Calculated properties

Compound & Space group & System & Functional & Remark & Result & lab value \\
\hline
BaHf2O6Pb & Cm & - & MACE-MPA-0+D3(BJ) (machine-learned potential) & - & formation energy -3.1 eV/atom & - \\
Hf2N4TaZr & P3m1 & - & PBEsol & - & elastic constant C33 558.0 GPa; elastic constant C44 138.9 GPa; Poisson's ratio (Hill average) 0.256; longitudinal speed of sound in a polycrystal 6.415 km/s; transverse speed of sound in a polycrystal 3.673 km/s; elastic Debye temperature 542.6 K & - \\
AgLiAl2Se4 & I-4 & - & HSE06 & - & highest zone-centre vibration of the computed cell 369.8 cm⁻¹ & - \\
Cs2O3Te & P321 & - & r2SCAN & - & lattice constant a 6.797 Å; lattice constant c 7.989 Å; density 4.586 g/cm³; mean distance to the nearest neighbour 2.278 Å & a = 6.79, c = 7.972 Å \\
AlInPd2Ti2Zn2 & P-4m2 & - & optB88-vdW & - & density of states within about 0.2 eV of the Fermi level 0.503 states/eV per atom & - \\
Cl2PtS2 & C2/m & - & LAK & doubtful: it includes the strain energy of another functional's geometry & formation energy -0.5 eV/atom & - \\
Al2PdZr2 & P4/mbm & - & HISS & - & calculated band gap 0.0 eV & - \\
CdHg3Se6Zn2 & P1 & - & r2SCAN & - & density 6.775 g/cm³; mean distance to the nearest neighbour 2.526 Å; lattice constant a 7.341 Å; lattice constant b 7.343 Å; lattice constant c 7.362 Å; mean distance from Cd to its 4 nearest neighbours 2.649 Å & - \\
SnGe & Cm & - & HISS & - & volume 28 Å³/atom & - \\
Mg2CdZnSe4 & Cm & - & DD-r2SCANH & - & calculated smallest direct gap 3.240 eV & - \\
AgAuRb2S2 & C2/m & - & PBEsol & - & bulk modulus 16 GPa & - \\
Nb2NiO6 & C2/m & - & RS-DDH & - & calculated band gap 4.0 eV & Nb2NiO6 (columbite-type orthorhombic, Pbcn): band gap = 2.2 eV \\
ScIn3O4Cl2Br2 & Fmm2 & - & HSE06+D3(BJ) & - & shear modulus (Hill average) 25.14 GPa; Young's modulus (Hill average) 62.51 GPa; highest zone-centre vibration of the computed cell 643.0 cm⁻¹; energy of mixing from Sc2O2ClBr and In2O2ClBr in the Pmm2 structure 18.94 meV/atom; Poisson's ratio (Hill average) 0.243 & - \\
Y2PdAg & P4/mmm & +2% biaxial strain in the (110) plane & optB88-vdW & - & density of states within about 0.2 eV of the Fermi level 0.788 states/eV per atom; mean in-plane stress, positive in tension 2.070 GPa & - \\
S2SnSr & P4/mmm & - & HSEsol & - & calculated band gap 0.2 eV & - \\
Ca3O4V & Cmmm & - & HSE06 & not the ground state & formation energy -2.8 eV/atom & - \\
hexagonal Cl3CsV & P63/mmc & - & PBE0 & not the ground state & calculated band gap 4.0 eV & - \\
CrWZr4 & P4/mmm & - & SCAN+rVV10 & - & magnetic moment 0.5 μB/atom & - \\
AuCuK2S2 & C2/m & - & r2SCAN+D3(BJ) & - & static dielectric constant 8 & - \\
Au2Mg3Sc2Zn & P-4m2 & - & r2SCAN & - & lattice constant a 4.704 Å; lattice constant c 6.707 Å; density 6.960 g/cm³; mean distance to the nearest neighbour 2.863 Å & - \\
AgCdI3 & C2/m & - & rVV10 & - & volume 36 Å³/atom & - \\
Be2Bi3PSi2 & C2 & - & PBEsol & - & volume 24 Å³/atom & - \\
Mo8W & I4/mmm & ε_biax = +3.6% in the (100) plane & r2SCAN & - & density of states within about 0.2 eV of the Fermi level 0.586 states/eV per atom; energy relative to the unstrained cell 66.22 meV/atom; mean in-plane stress, positive in tension 17.65 GPa & - \\
NiAg5 & Cmmm & +1.5% biaxial strain in the (001) plane & HSE06 & - & lowest optical phonon at the zone centre (negative if imaginary) 82.61 cm⁻¹ & - \\